Q: What does r2SCAN on HSE06 geometries give for the oxygen vacancy complexed with a hydrogen interstitial in α-Al2O3 in R-3c, #167 (charge 0, spin 1/2, about C1 symmetry, nucleus: H with 2 Al at 1.65 to 1.81 Å, part of the defect, 2.26 Å from the atom with the most spin) (remark: this charge is never the stable one)?
A: The isotropic component of the ¹H hyperfine tensor is 55.2 MHz, the electron–nuclear dipolar coupling A_dip of ¹H (A∥ = A_iso + 2A_dip) is 21.2 MHz and the spin density integrated over the atom's Voronoi cell is 0.226 electrons.

Q: What does CCSD(T)//ωB97X-D3(BJ) give for gaseous Ru(CO)3(N2) (name: tricarbonyl(dinitrogen)ruthenium) (remark: not checked against measurements)?
A: The ionisation energy (vertical) is 8.12 eV, the adiabatic ionisation energy is 7.37 eV, the vertical electron affinity EA_v is 1.01 eV, the electron affinity E(optimized neutral) − E(optimized anion) is 1.44 eV and the E(neutral) − E(anion) at the anion's equilibrium geometry is 1.92 eV.

Task: estimate the DFT-r2SCAN result for NiSi in Pnma, #62 (MnP-type, b < a < c, uniaxial tension along [001], all other stress components relaxed).
Answer: lateral strain ε_lat parallel to [100] at 14% axial extension 1.2 %, lateral strain ε_lat parallel to [100] at 15% axial extension 0.6 %, lateral strain ε_lat parallel to [100] at 15.3% axial extension 0.3 %, lateral strain ε_lat parallel to [100] at 15.6% axial extension 0.1 %, lateral strain ε_lat parallel to [100] at 16.2% axial extension -0.8 % and lateral strain ε_lat parallel to [100] at 17.5% axial extension -6.7 %

Q: What does DFT (LDA) give for Mn-doped polar orthorhombic HfO2 (Pca2₁) with Mn on 6.25% of cation sites and charge-compensating vacancies on 3.12% of O sites (zero stress, single Hf30Mn2O62 SQS, single domain, axis 1 ∥ long axis, axis 3 ∥ P (fluorite reference)) (remark: not checked against measurements)?
A: The piezoelectric constant e33 is -1.28 C/m², the piezoelectric constant e31 is -1.12 C/m², the piezoelectric constant e32 is -1.33 C/m², the piezoelectric constant e15 is -0.13 C/m² and the piezoelectric constant e24 is 0.60 C/m².

Task: estimate the DFT-r2SCAN result for wurtzite-phase Ga0.75Sc0.25N in which 4.17% vacancies on the cation sublattice are compensated by 4.17% vacancies on the nitrogen sublattice (fully relaxed, single Ga34Sc12N46 SQS) (remark: the same calculation in r2SCAN+rVV10 missed its lab check).
Answer: ε∞,⊥ 5.79 and optical dielectric constant along the c-axis 5.84

Task: estimate the ωB97M-V//ωB97X-D3(BJ) result for the gas-phase dissociation ZnH(NH2) → Zn(NH2) + H (remark: not checked against measurements).
Answer: bond dissociation energy at 0 K 3.52 eV

Q: What does scalar-relativistic r2SCAN give for the Sr + Pb system (two neutral atoms in free space) (lowest state identified, spin-unrestricted SCF)?
A: The number of spin-up minus spin-down electrons with the atoms 0.35 Å apart is 2, the number of spin-up minus spin-down electrons with the atoms 0.4 Å apart is 4, the number of spin-up minus spin-down electrons with the atoms 0.45 Å apart is 6, the number of spin-up minus spin-down electrons with the atoms 0.6 Å apart is 4, the number of spin-up minus spin-down electrons with the atoms 0.7 Å apart is 0.00 and the number of spin-up minus spin-down electrons with the atoms 0.8 Å apart is 0.00.

Q: What does DFT-r2SCAN give for an antimony substitutional in hexagonal close-packed Ti (remark: the same calculation in PBEsol missed its lab check)?
A: The V_rel is 2.6 Å^3, the rate of change of formation energy with (001) in-plane biaxial tensile strain is 1 meV/% and the dE_f/dε (uniaxial stress ∥ [100], tensile ε > 0) is 0 meV/%.

Q: What does r2SCAN with semicore states give for an O atom (bonded to 4 Zn at 1.93 to 2.06 Å) in amorphous gallium zinc oxide with an atomic Ga:Zn ratio of 1:5 (sample 1, generated by quenching, no defect introduced) (remark: such values missed their lab check; a learned potential made the glass)?
A: The ¹⁷O NMR quadrupolar coupling parameter C_Q is 3.34 MHz.

Q: What does r2SCAN-D4//ωB97X-D3(BJ) give for the gas-phase dissociative ionization e⁻ + CoCp(N2) → Co(N2) + Cp⁺ + 2 e⁻ (remark: not checked against measurements; a ground state's spin is unsure)?
A: The reaction threshold energy from thermochemistry at 0 K is 12.01 eV.

Q: What does PBEsol on r2SCAN+rVV10 geometries give for a free-standing (001) film of 2 cation layers cut from polar orthorhombic (Pca21) ZrO2 (polar axis c, with 1 × (F⁻ added on the positive face and O replaced by F on the negative face) per 27 Å² cell, faces named by its polarization as cut) (remark: not checked against measurements; the film left that phase as it relaxed, and what it became depends on the search; rough, as the bare film leaves this phase)?
A: The per-pair energy of placing charges on the bare film's surfaces by reaction with HF and elimination of H2O (negative means energetically favourable) is -1.776 eV.

Q: What does ωB97M-V//r2SCAN+rVV10 give for the reaction La* + 3 F* + 3 SiCl4(g) → La vacancy + LaCl3(g) + 3 SiFCl3(g) at a top La atom (originally bonded to 9 F) on LaF3 (0001) (in-plane supercell area: 1.33 nm2) (remark: r2SCAN+rVV10 missed its lab check on which materials etch)?
A: The net reaction energy per atom removed is 5.08 eV.

Q: What does optB88-vdW//rev-vdW-DF2 give for SiI3OC(CH3)(CHC(CH3)(O)) adsorbed on Ru/Si-terminated CsCl-type RuSi(110) (remark: the same calculation in rev-vdW-DF2 missed its lab check; a lower, chelated state may have been missed)?
A: The energy of adsorption (negative = exothermic) is -1.74 eV and the formation energy against CH4(g), H2O(g), SiH4(g), HI(g) and H2(g) is 0.95 eV.

Task: estimate the r2SCAN+rVV10 result for isolated Re atom on a suspended pristine 1T-PtSe2 monolayer (in its adsorbed configuration) (remark: this method missed its lab check).
Answer: perpendicular distance from the mid-plane of the sheet 0.93 Å

Q: What does DD-PBE0 give for O_i in a-In-Ga-O (In:Ga = 1:5) (at a site where it rests at charge 0 as a peroxide ion, with O bonded to Ga at 1.85 Å, Ga at 2.34 Å, and O bonded to Ga at 1.96 Å, In at 2.18 Å, Fermi level at the conduction band minimum, against ½O2) (remark: a learned potential made the glass; not checked against measurements, and a related check on crystals missed; one site in one model)?
A: The defect formation energy E^f[X^q] for q = 0 is 1.11 eV.

Task: estimate the binary-encounter-Bethe (BEB) theory on Hartree-Fock orbitals with an ωB97M-V threshold result for gaseous MoO2(acac)2 (name: bis(acetylacetonato)dioxomolybdenum) (remark: not checked against measurements; Hartree-Fock's electronic state may differ from DFT's).
Answer: total electron ionization cross section at 70 eV 31.9 Å², total electron ionization cross section at 100 eV 32.3 Å², total electron ionization cross section at 200 eV 27.0 Å², total electron ionization cross section at 500 eV 16.5 Å² and total electron ionization cross section at 1000 eV 10.2 Å²

Task: estimate the ωB97X-D3(BJ) result for gaseous SnOBr (name: bromooxotin).
Answer: Sn Hirshfeld charge 0.47 e, O Hirshfeld charge -0.27 e, Br Hirshfeld charge -0.20 e, Hirshfeld spin population on the Sn atom 0.02, Hirshfeld spin population on the O atom 0.93 and Hirshfeld spin population on the Br atom 0.06

Task: estimate the PBEsol on HSE06 geometries result for a vacancy of As next to interstitial H in zinc-blende GaAs in F-43m (charge +1, spin 1/2, about Cs symmetry, nucleus: Ga with 4 As at 2.45 to 2.47 Å, 4.09 Å from the atom with the most spin, mean of 2 alike) (remark: this charge is never the stable one).
Answer: spin density integrated over the atom's Voronoi cell 0.018 electrons

Task: estimate the transition-state theory on r2SCAN+rVV10 (no better than guessing on published processes) result for the initial uptake of tetrakis(tert-butoxo)hafnium with no inhibitor on bare Mo(110) vs. a-HfO2 (6.7 OH/nm²) (precursor pressure at the surface 10 Pa) (remark: this method missed its lab check on sticking probabilities; first steps on ideal surfaces, not a film's selectivity; one patch of a glass that a learned potential made; this approach missed its lab check on selectivity; uptake on Mo(110) may be too high).
Answer: log10(R_Mo(110)/R_HfO2) for uptake at 150 °C 0.0, log10(R_Mo(110)/R_HfO2) for uptake at 250 °C 0.0 and log10(R_Mo(110)/R_HfO2) for uptake at 350 °C 0.0

Q: What does r2SCAN+rVV10//rev-vdW-DF2 give for solid Al(C16H27N2)(Me)2 (C16H27N2 has SMILES CC(C)(C)C[N-]c1ccccc1NCC(C)(C)C) (molecular crystal, space group P-1, Z = 2 in the primitive cell) (remark: the same calculation in rev-vdW-DF2 missed its lab check on differences between like compounds)?
A: The sublimation energy at 0 K without ZPE is 135.3 kJ/mol and the molar enthalpy of sublimation at T = 298 K, taken as the electronic sublimation energy minus 2RT is 130.3 kJ/mol.

Task: estimate the r2SCAN+rVV10 result for a free-standing (001) film of 8 cation layers cut from monoclinic (P21/c) Hf0.5Zr0.5O2 (Hf and Zr in alternate planes, with 2 H2O taken up on each face per 27 Å² cell) (remark: not checked against measurements; sensitive to the arrangement of H).
Answer: absolute difference in E_vac between the top and bottom surfaces 0.30 eV and shift in bulk-based ionization potential from the bare-slab value (averaged over both surfaces) -1.33 eV

Q: What does optB88-vdW//rev-vdW-DF2 give for the C2H2/MoSi2(112) adsorption system (tetragonal phase, Si-terminated, 7.3 Si/nm² preadsorbed) (periodic surface cell of 1.24 square nanometres) (remark: the same calculation in rev-vdW-DF2 missed its lab check on clean surfaces; the surface itself rearranges; the layer rearranges into a lower form than its reference; the search may have missed a lower arrangement of the layer)?
A: The energy of adsorption (negative = exothermic) is -2.52 eV and the adsorption energy difference from the bare surface (positive if weaker) is -0.28 eV.

Q: What does DFT-HSE06 give for titanium replacing aluminum in wurtzite AlN in P6_3mc, #186 (in the q = +1 charge state)?
A: The on-site spring constant k_min of titanium in the most compliant direction is 25.9 eV/Å², the on-site force constant of Ti along the intermediate principal axis is 32.0 eV/Å² and the largest eigenvalue of the on-site force-constant matrix of Ti is 32.0 eV/Å².

Q: What does DFT-HSE06 give for the carbon vacancy complexed with the carbon vacancy in 4H-SiC (C_k–C_k site pair, M(q = +1) = 1 μ_B, M(q = 0) = 0 μ_B)?
A: The ΔQ (+1/0) is 1.23 amu^½ Å and the maximum ionic displacement between the +1 and 0 charge states is 0.17 Å.

Task: estimate the HSE06 on r2SCAN geometries result for an O atom (bonded to 1 In, 1 Ga and 2 Zn; to 1 In, 1 Ga and 1 Zn without the defect; 3.92 Å from the defect) at an O vacancy (charge 0; the missing O was bonded to 3 In and 1 Ga; nearest metals In at 2.2 Å, Ga at 2.2 Å, In at 2.4 Å, In at 2.8 Å and In at 3.0 Å) in low-density a-InGaZnO4 (ρ = 5.53 g/cm³) (remark: such values missed their lab check; a learned potential made the glass).
Answer: ¹⁷O NMR quadrupolar coupling parameter C_Q 5.14 MHz

Task: estimate the r2SCAN+rVV10 result for the reaction IiPr → C9H15N2* + H* (by C-H scission, on the surface's metal atoms; IiPr = 1,3-diisopropylimidazol-2-ylidene) on bare TiN(100) (1.16 nm² cell) (remark: not checked against measurements).
Answer: reaction energy with the products still adsorbed, referenced to the separated reactants -1.55 eV

Q: What does vdW-DF2 give for BH3 on p(2×2)-O/Ir(111), 0.25 ML O in fcc hollows (undissociated, 0.98 molecules/nm²) (remark: not checked against measurements; counts from the monomer, though the vapour can be largely dimers; at best metastable, as a reacted form is lower in r2SCAN+rVV10)?
A: The adsorption energy, defined as E(adsorbate/surface) − E(surface) − E(free adsorbate) is -0.54 eV.

Q: What does transition-state theory on HSE06-D3(BJ)//r2SCAN+rVV10 give for the reaction Ru(tmm)(CO)3 → Ru(tmm)(CO)2* + CO (Ru(tmm)(CO)3 = tricarbonyl(trimethylenemethane)ruthenium) at a full inhibitor layer of bis(dimethylamino)dimethylsilane (bound by SiMe2(NMe2)2 + H* → SiC4H12N* + C2H7N; 1.4 per nm²), less one molecule per cell, on Cu2O(100) with 5.6 bridging OH per nm² (a model of copper's native oxide) (1.43 nm² cell, gas at 10 Pa) (remark: not checked against measurements; an unconfirmed saddle; with estimated vibrations)?
A: The Arrhenius activation energy at 250 °C, relative to the adsorbed state is 1.52 eV, the log10(k/s⁻¹) from the adsorbed state at 250 °C is -1.7, the log10 of the reverse rate constant in s⁻¹ at 250 °C is 6.7 and the log10 of the reaction probability per surface collision at 250 °C is -12.9.

Task: estimate the DFT-HSE06 result for a vacancy of N in free-standing monolayer ZrNCl (β) (remark: a further charge may be stable).
Answer: stable charge state at midgap Fermi level 1 e, maximum stable charge state 2 e and lower end of the range of stable charges 0.00 e

Q: What does PBE0-D3(BJ)//ωB97X-D3(BJ) give for gaseous Mo(O)H2 (name: dihydridooxomolybdenum) (remark: not checked against measurements)?
A: The ionisation energy (vertical) is 9.49 eV, the adiabatic ionisation energy is 8.34 eV and the vertical electron affinity EA_v is 1.16 eV.

Task: estimate the DFT-PBEsol result for Ca/Hf co-substituted wurtzite Al0.75Sc0.25N with cation-site fractions of 8.33% Ca and 8.33% Hf (zero stress, single Al28Sc12Hf4Ca4N48 SQS, monodomain state) (remark: not checked against measurements).
Answer: second-order elastic constant C11 262 GPa, second-order elastic constant C12 145 GPa, second-order elastic constant C13 129 GPa, second-order elastic constant C33 165 GPa and second-order elastic constant C44 90 GPa

Task: estimate the RPBE result for a 3-atom Rh cluster on Ag(111) (lowest form found, unreacted with the surface) (remark: the same calculation in r2SCAN+rVV10 missed its lab check; a cluster changed between flat and heaped in this method).
Answer: average adatom–adatom binding energy per atom of the cluster, isolated-adatom reference (positive = attractive) 0.94 eV, adatom detachment energy (one atom, final state an isolated adatom) 1.53 eV, excess energy per atom relative to the bulk metal 1.79 eV and Eb/n relative to isolated gas-phase atoms (positive = bound) 3.19 eV